Relaxed structures from a DFT study of these cases:
- C on Ga's site with added H near the interface of Al2O3 on GaN(0001)
- C on Ga's site near the interface of Al2O3 on GaN(0001)

They can include metastable forms and reference structures, such as a clean host or a free molecule. Learned potentials proposed many of the starting structures, and made any amorphous part.

A periodic cell (Al52CGa74H4N75O79, net moment 1 μB), relaxed in r2SCAN:
285
Lattice="11.4785 0 0 -0.4415 11.47 0 -0.3313 -0.3754 23.6772" pbc="T T T"
N 3.402 0.88 0.001
N 7.84 5.494 0.036
N 8.732 2.456 0.118
N 2.503 4.011 0.11
N 10.95 4.78 0.144
N 6.943 8.553 0.149
N 0.78 10.08 0.051
N 6.527 0.173 0.237
N 0.326 1.671 0.229
N 4.721 6.269 0.191
N 3.88 9.363 0.218
N 1.665 7.063 0.272
N 10.023 7.824 0.285
N 9.154 10.89 0.296
Ga 5.144 1.482 0.684
Ga 2.144 2.196 0.73
Ga 7.339 3.734 0.678
Ga 10.466 3.001 0.787
Ga 4.296 4.468 0.77
Ga 1.209 5.257 0.845
Ga 9.555 5.995 0.805
Ga 6.538 6.75 0.778
Ga 0.311 8.35 0.84
Ga 5.655 9.828 0.833
Ga 2.517 10.621 0.781
Ga 10.963 11.316 0.84
Ga 8.292 0.729 0.857
Ga 3.451 7.573 0.858
Ga 8.666 9.079 0.883
N 5.163 1.434 2.674
N 2.096 2.215 2.703
N 10.501 2.955 2.739
N 7.374 3.714 2.675
N 4.285 4.491 2.731
N 9.582 5.985 2.738
N 6.503 6.785 2.735
N 8.281 0.687 2.783
N 1.211 5.307 2.804
N 3.386 7.569 2.81
N 0.292 8.316 2.766
N 8.691 9.093 2.79
N 5.63 9.859 2.765
N 2.494 10.609 2.765
N 10.965 11.333 2.8
Ga 5.62 3.211 3.34
Ga 6.499 0.186 3.372
Ga 3.409 0.936 3.358
Ga 0.346 1.672 3.384
Ga 8.715 2.48 3.375
Ga 2.524 3.998 3.388
Ga 10.917 4.746 3.396
Ga 7.815 5.488 3.363
Ga 4.736 6.277 3.368
Ga 9.997 7.778 3.434
Ga 6.94 8.567 3.41
Ga 3.864 9.367 3.39
Ga 9.163 10.865 3.405
Ga 1.598 7.112 3.471
Ga 0.766 10.02 3.48
N 6.521 0.195 5.321
N 3.398 0.945 5.318
N 0.359 1.606 5.343
N 8.741 2.459 5.33
N 5.611 3.219 5.301
N 2.49 4.058 5.349
N 10.931 4.728 5.345
N 7.794 5.471 5.306
N 4.723 6.299 5.319
N 9.904 7.737 5.292
N 6.924 8.592 5.345
N 3.891 9.387 5.336
N 9.185 10.856 5.348
N 1.543 7.339 5.516
N 0.833 9.796 5.518
Ga 4.297 4.51 5.936
Ga 9.576 6.023 5.926
Ga 6.526 6.793 5.937
Ga 8.749 9.042 5.935
Ga 8.301 0.671 5.962
Ga 5.18 1.446 5.956
Ga 2.086 2.227 5.987
Ga 10.517 2.929 5.98
Ga 7.389 3.715 5.954
Ga 1.151 5.358 6.016
Ga 3.464 7.62 5.978
Ga 5.653 9.886 5.968
Ga 2.583 10.629 6.005
Ga 10.949 11.268 6.021
C 0.816 8.458 6.161
N 0.516 8.365 7.6
N 8.316 0.673 7.915
N 5.197 1.46 7.902
N 2.111 2.215 7.943
N 10.54 2.945 7.94
N 7.43 3.737 7.905
N 4.328 4.518 7.877
N 9.628 6.008 7.886
N 6.567 6.815 7.884
N 3.487 7.593 7.912
N 8.789 9.101 7.896
N 5.668 9.894 7.914
N 2.589 10.655 7.938
N -0.046 -0.108 7.956
N 1.228 5.286 7.966
Ga 10.126 7.798 8.406
Ga 8.754 2.454 8.541
Ga 5.653 3.242 8.51
Ga 2.585 3.994 8.54
Ga 7.867 5.532 8.541
Ga 4.806 6.301 8.491
Ga 1.733 7.077 8.525
Ga 7.011 8.616 8.501
Ga 6.537 0.213 8.562
Ga 3.45 0.958 8.594
Ga 0.367 1.668 8.627
Ga 10.914 4.749 8.569
Ga 3.911 9.381 8.556
Ga 0.849 10.096 8.565
Ga 9.21 10.877 8.567
N 5.651 3.262 10.435
N 4.804 6.325 10.411
N 10.134 7.766 10.42
N 7.02 8.667 10.434
N 6.513 0.258 10.509
N 3.42 0.938 10.544
N 8.76 2.458 10.479
N 2.618 3.987 10.5
N 10.898 4.745 10.54
N 7.839 5.542 10.505
N 1.718 7.048 10.507
N 3.886 9.386 10.488
N 0.829 10.013 10.528
N 9.24 10.893 10.508
N 0.368 1.638 10.621
Ga 7.415 3.73 11.048
Ga 1.241 5.232 10.98
Ga 8.821 9.099 11.03
Ga 10.495 2.933 11.137
Ga 4.395 4.564 11.069
Ga 6.536 6.874 11.058
Ga 3.512 7.595 11.072
Ga 5.671 9.928 11.064
Ga 8.309 0.672 11.176
Ga 5.171 1.528 11.174
Ga 2.142 2.225 11.203
Ga 9.568 6.042 11.223
Ga 0.363 8.243 11.22
Ga 2.562 10.619 11.195
Ga -0.486 11.27 11.269
H 8.358 0.616 12.708
O 1.118 5.048 12.816
O 6.593 7.39 12.821
O 4.81 1.941 12.947
O 7.33 3.378 12.872
O 4.78 4.785 12.914
O 3.882 7.512 12.879
O 9.112 8.948 12.867
O 5.356 10.003 12.876
O 1.851 2.473 13.04
O 10.412 3.012 13.073
O 9.058 6.145 13.097
O 0.245 7.861 13.128
O -0.218 10.706 13.063
O 2.572 10.841 13.08
Al 8.158 7.684 13.631
Al 5.615 3.319 13.742
Al 0.523 3.608 13.781
Al 5.305 8.387 13.798
Al 8.744 2.908 13.874
Al 4.032 6.074 13.912
Al 0.85 6.391 13.921
Al 4.182 10.901 13.93
Al 10.586 9.207 14.039
Al 1.145 11.145 14.292
Al 2.85 2.411 14.526
O 8.659 1.341 14.747
O -0.277 5.243 14.811
O 2.432 6.206 14.757
O 6.981 8.628 14.832
Al 9.348 5.744 14.885
O 5.542 0.474 15.011
O 4.125 3.607 14.992
O 5.092 6.869 15.049
O 4.258 9.426 14.966
O 9.66 7.63 15.079
O 0.421 0.789 15.155
O 3.048 0.752 15.212
O 6.655 2.986 15.226
O 8.987 4.027 15.17
O 0.717 9.631 15.219
O 9.444 10.249 15.178
Al 10.149 0.504 15.356
O 1.361 3.154 15.356
Al 7.029 1.183 15.589
O 7.534 5.946 15.634
Al 7.969 9.647 15.925
Al 6.511 7.327 16.112
Al 7.47 4.23 16.281
Al 4.504 0.844 16.497
Al 2.419 6.496 16.507
Al 0.627 1.974 16.626
Al -0.162 5.065 16.622
O 7.267 11.099 16.554
Al 4.348 3.97 16.723
Al 4.072 9.164 16.656
O 10.332 1.43 16.837
O 2.586 8.224 16.837
O 9.729 5.831 16.948
O 0.744 6.496 16.9
Al 0.978 9.112 16.883
Al 9.627 7.614 17.005
O 7.977 8.276 17.063
O 6.152 1.442 17.206
O 3.817 2.373 17.274
O 5.332 8.06 17.343
O 5.925 4.531 17.367
O 3.229 5.218 17.409
O 10.766 8.912 17.424
O -0.024 3.551 17.5
O 3.975 10.758 17.458
O 8.508 3.822 17.764
Al 9.57 2.462 18.019
Al 7.15 0.368 18.077
O 1.514 1.39 18.107
O 1.55 9.86 18.474
Al 9.055 5.365 18.691
O 8.495 1.195 18.756
Al 3.281 2.321 18.957
O 9.691 7.23 18.995
Al 5.062 7.683 19.058
Al 10.26 9.305 19.11
Al 1.524 -0.019 19.208
Al 5.881 4.641 19.197
O 2.121 3.682 19.337
O 5.9 10.806 19.257
O -0.639 11.024 19.308
Al 0.301 3.482 19.389
O 10.702 4.968 19.436
Al 2.921 5.321 19.379
O 4.639 6.017 19.418
O 3.737 8.819 19.42
O 8.67 10.124 19.352
Al 4.083 10.658 19.364
O 10.566 2.2 19.503
O 1.67 6.646 19.464
O 3.385 0.609 19.607
Al 9.856 0.507 19.683
O 4.789 3.277 19.673
O 7.527 5.203 19.705
Al 1.935 8.451 19.655
Al -0.203 6.67 19.816
O 6.48 8.105 19.945
Al 7.103 9.696 19.877
O 0.104 8.506 20.076
O 1.566 -0.279 21.146
O 0.528 3.634 21.317
O 3.032 5.132 21.313
O 3.961 10.621 21.341
O 9.313 0.632 21.416
O 6.721 2.103 21.352
O 5.785 4.781 21.539
O 2.025 8.652 21.479
O 3.385 2.288 21.573
Al 5.221 2.947 21.56
O 8.958 3.861 21.591
O 10.771 6.316 21.558
O 7.238 9.761 21.646
Al 3.147 0.458 21.695
Al 7.587 5.13 21.654
O 8.004 6.921 21.723
O 10.018 9.263 21.745
O 4.807 7.646 21.756
Al 0.462 9.592 21.775
Al 8.338 2.138 21.907
Al 2.218 3.646 21.895
Al 10.602 4.52 21.94
Al 6.614 8.071 21.892
Al 4.457 5.901 22.004
Al 3.644 9.005 22.038
Al 9.613 7.523 22.14
Al 8.762 10.482 22.154
H 6.231 -0.229 22.893
H -0.026 1.257 22.885
H 1.34 6.706 22.929
N 5.24 2.865 23.659

A periodic cell (Al52CGa74H4N75O79, charge -1), relaxed in r2SCAN:
285
Lattice="11.4785 0 0 -0.4415 11.47 0 -0.3313 -0.3754 23.6772" pbc="T T T"
N 7.868 5.493 0.033
N 0.804 10.092 0.003
N 8.75 2.454 0.11
N 2.536 4.001 0.075
N 10.962 4.78 0.116
N 6.97 8.547 0.146
N 6.548 0.17 0.234
N 0.347 1.686 0.185
N 4.758 6.259 0.163
N 1.703 7.05 0.211
N 3.918 9.365 0.182
N 10.048 7.827 0.265
N 9.164 10.884 0.277
Ga 5.166 1.481 0.68
Ga 2.168 2.192 0.707
Ga 7.364 3.736 0.68
Ga 2.552 10.625 0.734
Ga 10.487 3.003 0.772
Ga 4.32 4.465 0.754
Ga 1.233 5.241 0.793
Ga 9.585 6 0.795
Ga 6.562 6.745 0.776
Ga 3.49 7.571 0.809
Ga 0.358 8.35 0.764
Ga 5.682 9.823 0.831
Ga 10.979 11.332 0.787
Ga 8.31 0.728 0.852
Ga 8.695 9.077 0.879
N 5.187 1.44 2.673
N 2.12 2.207 2.68
N 10.515 2.961 2.726
N 7.404 3.733 2.683
N 4.312 4.491 2.715
N 1.231 5.272 2.738
N 6.531 6.785 2.738
N 3.437 7.566 2.749
N 0.371 8.327 2.68
N 2.547 10.615 2.705
N 10.968 11.359 2.736
N 8.297 0.688 2.779
N 9.626 6.018 2.752
N 8.747 9.081 2.807
N 5.668 9.849 2.769
Ga 3.428 0.927 3.349
Ga 5.645 3.217 3.339
Ga 6.516 0.184 3.371
Ga 0.367 1.677 3.363
Ga 8.735 2.482 3.373
Ga 2.55 3.989 3.365
Ga 10.951 4.742 3.38
Ga 7.855 5.508 3.366
Ga 4.755 6.277 3.363
Ga 1.658 7.068 3.369
Ga 10.116 7.808 3.355
Ga 6.982 8.561 3.41
Ga 3.883 9.355 3.365
Ga 0.801 10.068 3.376
Ga 9.191 10.879 3.391
N 6.526 0.176 5.322
N 3.381 0.885 5.315
N 0.364 1.608 5.327
N 8.748 2.466 5.331
N 5.642 3.229 5.304
N 2.508 4.04 5.33
N 10.948 4.725 5.337
N 7.901 5.566 5.324
N 4.703 6.322 5.322
N 3.893 9.354 5.319
N 9.196 10.873 5.34
N 1.397 7.304 5.397
N 10.444 7.907 5.379
N 7.054 8.576 5.356
N 0.703 9.719 5.396
C 0.35 8.313 5.672
Ga 4.304 4.511 5.933
Ga 8.296 0.676 5.969
Ga 5.173 1.429 5.951
Ga 2.096 2.207 5.98
Ga 10.525 2.923 5.985
Ga 7.427 3.754 5.954
Ga 1.173 5.335 6.005
Ga 9.7 6.056 5.981
Ga 6.525 6.805 5.956
Ga 3.354 7.618 5.967
Ga 8.857 9.089 5.991
Ga 5.675 9.858 5.965
Ga 2.516 10.539 5.989
Ga -0.52 11.277 6.009
N 8.304 0.658 7.922
N 5.177 1.443 7.897
N 2.101 2.199 7.939
N 10.529 2.945 7.945
N 7.423 3.738 7.903
N 4.316 4.51 7.876
N 9.621 6.03 7.916
N 6.542 6.81 7.898
N 3.413 7.568 7.902
N 8.787 9.075 7.926
N 5.639 9.871 7.911
N 2.525 10.616 7.923
N -0.057 -0.116 7.951
N 1.223 5.271 7.96
N 0.352 8.306 8.087
Ga 8.745 2.446 8.543
Ga 5.639 3.231 8.501
Ga 2.571 3.981 8.54
Ga 4.765 6.302 8.486
Ga 6.995 8.61 8.513
Ga 3.863 9.355 8.546
Ga 6.517 0.197 8.558
Ga 3.422 0.921 8.578
Ga 0.357 1.654 8.627
Ga 10.914 4.748 8.585
Ga 7.854 5.53 8.552
Ga 1.654 7.077 8.604
Ga 10.111 7.79 8.614
Ga 0.789 10.039 8.64
Ga 9.209 10.866 8.587
N 5.636 3.252 10.43
N 4.789 6.322 10.411
N 6.999 8.665 10.447
N 6.492 0.247 10.507
N 3.407 0.919 10.538
N 8.744 2.447 10.482
N 2.605 3.968 10.505
N 7.823 5.527 10.518
N 3.86 9.372 10.488
N 9.226 10.88 10.533
N 0.349 1.629 10.627
N 10.883 4.738 10.559
N 1.718 7.013 10.61
N 10.059 7.74 10.583
N 0.815 10.031 10.622
Ga 7.397 3.716 11.046
Ga 1.233 5.209 11.017
Ga 10.481 2.923 11.138
Ga 4.38 4.558 11.063
Ga 6.522 6.867 11.064
Ga 3.497 7.582 11.101
Ga 8.78 9.103 11.107
Ga 5.641 9.918 11.056
Ga 8.286 0.663 11.176
Ga 5.148 1.521 11.168
Ga 2.127 2.206 11.198
Ga 0.346 8.232 11.247
Ga 2.546 10.611 11.222
Ga 9.539 6.012 11.288
Ga -0.502 11.269 11.314
H 8.315 0.612 12.711
O 1.1 5.014 12.849
O 6.598 7.379 12.834
O 4.789 1.947 12.946
O 7.321 3.371 12.876
O 4.774 4.781 12.912
O 3.901 7.51 12.902
O 9.072 8.975 12.944
O 5.357 9.987 12.879
O 1.838 2.442 13.044
O 10.397 2.994 13.085
O -0.252 10.718 13.119
O 2.575 10.841 13.113
O 9.031 6.121 13.152
O 0.224 7.858 13.185
Al 5.608 3.316 13.739
Al 8.153 7.668 13.666
Al 0.512 3.576 13.791
Al 5.314 8.371 13.806
Al 8.731 2.9 13.884
Al 4.03 6.063 13.921
Al 0.835 6.375 13.936
Al 4.189 10.874 13.935
Al 10.578 9.204 14.073
Al 1.14 11.15 14.313
Al 2.852 2.407 14.52
O 8.651 1.327 14.752
O -0.291 5.236 14.836
O 2.427 6.201 14.762
Al 9.342 5.73 14.923
O 6.972 8.61 14.861
O 5.528 0.469 15.009
O 4.121 3.608 14.996
O 4.269 9.409 14.977
O 5.091 6.842 15.069
O 9.649 7.62 15.114
O 0.417 0.797 15.169
O 3.033 0.765 15.243
O 6.647 2.976 15.227
O 8.978 4.008 15.19
O 0.726 9.643 15.246
O 9.45 10.242 15.235
Al 10.147 0.5 15.363
O 1.365 3.153 15.36
Al 7.019 1.171 15.587
O 7.533 5.933 15.667
Al 7.965 9.634 15.948
Al 6.506 7.309 16.131
Al 7.463 4.213 16.294
Al 4.491 0.844 16.499
Al 2.422 6.492 16.509
Al 0.629 1.971 16.628
Al -0.155 5.059 16.634
O 7.246 11.086 16.554
Al 4.348 3.967 16.725
Al 4.076 9.155 16.664
O 10.325 1.433 16.84
O 2.588 8.217 16.848
O 0.752 6.484 16.921
Al 0.984 9.114 16.896
O 9.734 5.822 16.968
Al 9.627 7.609 17.023
O 7.974 8.268 17.092
O 6.147 1.438 17.205
O 3.819 2.375 17.288
O 5.926 4.52 17.373
O 3.237 5.219 17.413
O 5.333 8.051 17.35
O 10.778 8.898 17.441
O -0.015 3.544 17.505
O 3.979 10.753 17.455
O 8.507 3.814 17.776
Al 9.567 2.456 18.024
Al 7.148 0.366 18.074
O 1.5 1.387 18.11
O 1.566 9.863 18.476
Al 9.066 5.357 18.697
O 8.495 1.187 18.754
Al 3.324 2.329 18.983
O 9.703 7.226 19.009
Al 5.076 7.675 19.064
Al 10.267 9.296 19.124
Al 1.532 -0.016 19.204
Al 5.9 4.637 19.203
O 5.907 10.796 19.248
O 2.142 3.677 19.337
O 8.677 10.122 19.339
O -0.63 11.014 19.313
Al 0.317 3.463 19.381
O 10.717 4.958 19.438
Al 2.934 5.32 19.371
O 4.654 6.009 19.418
O 3.753 8.813 19.413
Al 4.093 10.655 19.355
O 10.567 2.193 19.502
O 1.685 6.643 19.461
O 3.403 0.608 19.59
Al 1.953 8.447 19.646
Al 9.862 0.498 19.675
O 4.821 3.269 19.672
O 7.542 5.207 19.703
Al -0.184 6.663 19.809
O 6.504 8.093 19.932
Al 7.113 9.687 19.862
O 0.126 8.501 20.073
O 1.588 -0.273 21.125
O 6.74 2.082 21.339
O 0.545 3.622 21.302
O 3.051 5.131 21.296
O 3.984 10.623 21.315
O 9.322 0.625 21.406
O 3.41 2.286 21.539
O 5.812 4.769 21.523
O 10.788 6.312 21.546
O 2.051 8.658 21.461
Al 5.249 2.936 21.564
O 8.969 3.853 21.573
O 7.241 9.756 21.631
Al 3.171 0.459 21.676
Al 7.608 5.127 21.653
O 8.02 6.915 21.713
O 4.832 7.638 21.733
O 10.021 9.26 21.712
Al 0.482 9.597 21.746
Al 8.354 2.129 21.9
Al 2.241 3.64 21.869
Al 10.614 4.513 21.914
Al 6.634 8.065 21.888
Al 4.483 5.891 21.982
Al 3.674 9.006 22.008
Al 9.628 7.521 22.12
Al 8.765 10.475 22.139
H -0.001 1.293 22.84
H 6.25 -0.234 22.89
H 1.39 6.681 22.868
N 3.101 0.511 23.644
N 5.269 2.861 23.646

A periodic cell (Al52CGa74H4N75O79, charge +2, net moment 1 μB), relaxed in HSE06:
285
Lattice="11.4785 0 0 -0.4415 11.47 0 -0.3313 -0.3754 23.6772" pbc="T T T"
N 0.801 10.11 0.039
N 8.737 2.467 0.125
N 2.522 4.029 0.091
N 10.952 4.806 0.148
N 7.863 5.515 0.079
N 6.537 0.179 0.246
N 0.337 1.712 0.187
N 4.739 6.287 0.205
N 6.975 8.563 0.184
N 3.907 9.367 0.202
N 1.681 7.078 0.275
N 10.05 7.843 0.308
N 9.152 10.891 0.294
Ga 5.164 1.501 0.664
Ga 2.161 2.215 0.688
Ga 7.353 3.751 0.674
Ga 2.559 10.65 0.717
Ga 8.299 0.739 0.847
Ga 10.47 3.023 0.763
Ga 4.31 4.483 0.755
Ga 1.222 5.262 0.813
Ga 9.577 6.023 0.817
Ga 6.551 6.762 0.786
Ga 3.468 7.588 0.844
Ga 0.345 8.383 0.804
Ga 5.674 9.835 0.83
Ga 10.963 11.363 0.767
Ga 8.699 9.087 0.905
N 5.198 1.462 2.667
N 2.112 2.231 2.674
N 10.496 2.987 2.723
N 7.402 3.748 2.69
N 4.302 4.511 2.73
N 2.57 10.655 2.69
N 10.95 11.408 2.716
N 8.293 0.693 2.784
N 1.215 5.306 2.788
N 9.624 6.052 2.804
N 6.515 6.801 2.761
N 3.387 7.577 2.82
N 0.365 8.387 2.758
N 5.663 9.854 2.78
N 8.769 9.076 2.867
Ga 3.445 0.97 3.322
Ga 0.355 1.722 3.339
Ga 5.642 3.236 3.325
Ga 0.815 10.168 3.314
Ga 6.51 0.195 3.36
Ga 8.722 2.49 3.362
Ga 2.546 4.002 3.353
Ga 10.931 4.747 3.384
Ga 7.835 5.517 3.357
Ga 4.741 6.291 3.369
Ga 1.603 7.095 3.414
Ga 10.138 7.816 3.406
Ga 6.977 8.571 3.414
Ga 3.875 9.378 3.363
Ga 9.192 10.898 3.385
N 0.869 10.392 5.234
N 6.518 0.177 5.315
N 3.442 0.979 5.292
N 0.348 1.716 5.308
N 8.727 2.462 5.327
N 5.639 3.252 5.295
N 2.522 4.025 5.322
N 10.919 4.72 5.345
N 7.846 5.545 5.32
N 4.685 6.33 5.333
N 3.875 9.358 5.324
N 9.202 10.87 5.344
N 7.046 8.575 5.365
N 1.329 7.206 5.503
N 10.432 7.796 5.502
Ga 5.206 1.468 5.945
Ga 4.305 4.515 5.936
Ga 11.361 -0.036 5.993
Ga 8.28 0.673 5.96
Ga 2.104 2.213 5.97
Ga 10.484 2.936 5.986
Ga 7.4 3.737 5.954
Ga 1.166 5.186 6.028
Ga 9.597 5.938 6.003
Ga 6.505 6.807 5.961
Ga 3.375 7.622 5.994
Ga 8.818 9.107 6.017
Ga 5.671 9.862 5.957
Ga 2.623 10.673 5.969
C 0.203 7.762 6.161
N 0.283 8.076 7.509
N -0.086 -0.119 7.93
N 8.291 0.649 7.908
N 5.173 1.436 7.888
N 2.09 2.179 7.927
N 10.508 2.923 7.94
N 7.405 3.721 7.899
N 4.303 4.498 7.872
N 9.582 5.972 7.92
N 6.526 6.801 7.896
N 3.411 7.565 7.907
N 8.766 9.075 7.931
N 5.631 9.866 7.897
N 2.541 10.606 7.9
N 1.2 5.21 7.962
Ga 5.627 3.22 8.511
Ga 4.762 6.279 8.499
Ga 1.684 6.998 8.524
Ga 10.021 7.742 8.537
Ga 6.964 8.6 8.524
Ga 6.508 0.189 8.559
Ga 3.43 0.933 8.586
Ga 0.346 1.665 8.642
Ga 8.723 2.432 8.551
Ga 2.577 3.947 8.559
Ga 10.884 4.708 8.609
Ga 7.809 5.502 8.574
Ga 3.875 9.351 8.551
Ga 0.813 10.154 8.568
Ga 9.18 10.871 8.594
N 5.624 3.241 10.428
N 4.771 6.305 10.41
N 6.984 8.655 10.443
N 6.482 0.236 10.496
N 3.39 0.908 10.526
N 8.736 2.439 10.478
N 2.594 3.962 10.503
N 7.803 5.522 10.521
N 1.676 7.021 10.487
N 10.082 7.739 10.473
N 3.851 9.361 10.469
N 0.791 9.975 10.495
N 9.212 10.871 10.518
N 0.342 1.614 10.619
N 10.867 4.724 10.557
Ga 1.216 5.202 11.001
Ga 7.385 3.703 11.059
Ga 4.373 4.541 11.085
Ga 6.499 6.86 11.082
Ga 3.48 7.575 11.073
Ga 8.772 9.091 11.077
Ga 5.629 9.915 11.078
Ga 8.271 0.659 11.181
Ga 5.144 1.506 11.17
Ga 2.12 2.198 11.211
Ga 10.467 2.906 11.164
Ga 0.33 8.209 11.239
Ga 2.538 10.592 11.196
Ga 9.527 6.007 11.272
Ga -0.517 11.247 11.283
H 8.316 0.593 12.716
O 1.104 5.032 12.825
O 6.576 7.401 12.829
O 4.782 1.924 12.934
O 7.312 3.349 12.868
O 4.771 4.769 12.919
O 3.871 7.505 12.867
O 9.092 8.931 12.889
O 5.302 10.012 12.875
O 1.837 2.454 13.033
O 10.396 3.002 13.081
O 9.035 6.135 13.117
O 0.236 7.829 13.121
O -0.228 10.673 13.053
O 2.537 10.816 13.061
Al 8.136 7.671 13.663
Al 5.6 3.287 13.754
Al 0.515 3.591 13.795
Al 5.283 8.407 13.811
Al 8.717 2.905 13.899
Al 4.043 6.078 13.907
Al 0.852 6.373 13.941
Al 4.133 10.93 13.957
Al 10.57 9.182 14.067
Al 1.127 11.103 14.3
Al 2.85 2.371 14.513
O 8.671 1.328 14.743
O 2.445 6.189 14.749
O -0.273 5.226 14.823
O 6.971 8.637 14.838
Al 9.348 5.744 14.91
O 5.558 0.477 15.01
O 4.13 3.559 14.993
O 5.085 6.886 15.046
O 4.241 9.441 14.973
O 9.652 7.628 15.084
O 3.085 0.701 15.17
O 0.437 0.752 15.183
O 6.678 2.977 15.215
O 8.978 4.034 15.175
O 0.698 9.58 15.21
O 9.447 10.25 15.185
O 1.371 3.117 15.344
Al 10.158 0.504 15.374
Al 7.046 1.173 15.591
O 7.533 5.959 15.642
Al 7.972 9.648 15.926
Al 6.507 7.338 16.116
Al 7.467 4.235 16.28
Al 4.532 0.84 16.503
Al 2.441 6.499 16.497
Al 0.638 1.987 16.64
Al -0.144 5.097 16.635
O 7.284 11.103 16.556
Al 4.339 3.951 16.72
Al 4.079 9.171 16.664
O 10.342 1.482 16.824
O 0.75 6.558 16.841
O 2.608 8.219 16.841
Al 0.968 9.043 16.875
O 9.739 5.835 16.951
Al 9.613 7.615 17.022
O 7.971 8.283 17.066
O 6.169 1.441 17.203
O 3.821 2.354 17.278
O 5.336 8.065 17.348
O 5.918 4.523 17.351
O 3.219 5.206 17.406
O 10.754 8.91 17.431
O 0.038 3.591 17.509
O 3.99 10.761 17.47
O 8.51 3.833 17.768
Al 9.554 2.464 18.026
Al 7.159 0.363 18.076
O 1.525 1.407 18.126
O 1.543 9.841 18.461
Al 9.061 5.365 18.7
O 8.506 1.185 18.756
Al 3.282 2.32 18.96
O 9.692 7.216 18.998
Al 5.073 7.689 19.063
Al 10.278 9.327 19.108
Al 1.537 -0.027 19.195
Al 5.886 4.647 19.172
O 5.916 10.802 19.258
O -0.63 11.04 19.305
Al 0.31 3.487 19.386
O 2.137 3.685 19.38
Al 2.93 5.33 19.378
O 4.648 6.021 19.411
O 1.661 6.649 19.45
O 3.746 8.821 19.439
O 8.69 10.126 19.398
Al 4.099 10.659 19.366
O 10.563 2.215 19.497
O 10.701 4.969 19.463
O 3.397 0.608 19.612
Al 1.938 8.452 19.649
Al 9.867 0.518 19.693
O 4.803 3.292 19.671
O 7.526 5.203 19.71
Al -0.208 6.677 19.825
Al 7.113 9.694 19.884
O 6.488 8.106 19.957
O 0.102 8.514 20.088
O 1.582 -0.279 21.134
O 0.53 3.638 21.328
O 3.045 5.16 21.317
O 3.977 10.628 21.338
O 9.319 0.643 21.428
O 6.726 2.114 21.366
Al 5.231 2.966 21.544
O 2.033 8.65 21.477
O 3.407 2.302 21.566
O 8.957 3.872 21.61
O 5.799 4.79 21.57
Al 7.594 5.138 21.644
O 10.777 6.331 21.571
Al 3.166 0.469 21.659
O 8.015 6.924 21.747
O 7.236 9.762 21.657
O 4.833 7.65 21.775
O 10.03 9.269 21.772
Al 0.475 9.6 21.754
Al 8.34 2.146 21.909
Al 2.234 3.661 21.858
Al 10.604 4.535 21.924
Al 6.629 8.074 21.902
Al 4.473 5.91 22.009
Al 3.659 9.008 22.008
Al 8.761 10.481 22.142
Al 9.622 7.535 22.15
H -0.015 1.328 22.844
H 6.241 -0.235 22.903
H 1.363 6.721 22.933
N 3.095 0.534 23.651
N 5.259 2.884 23.674
